{"formula": "MnAl₂Sb₂(PO₄)₆", "sg": "R-3", "xc": "r²SCAN+U", "bulk over shear modulus": 1.61, "longitudinal sound speed [km/s]": 6.77, "transverse sound speed [km/s]": 3.94, "mean sound speed [km/s]": 4.37, "Debye temperature [K]": 567, "minimum lattice thermal conductivity [W/(m K)]": 1.5}
{"formula": "Y₂Ag₂USe₆", "sg": "P-1", "xc": "r²SCAN+rVV10 shifted to the HSE06 gap", "refractive index at long wavelengths": 2.51, "electronic permittivity": 6.32, "refractive index at 589 nm": 2.70, "birefringence at long wavelengths": 0.135, "birefringence at 589 nm": 0.174, "onset of direct absorption at 1 per μm [eV]": 2.37}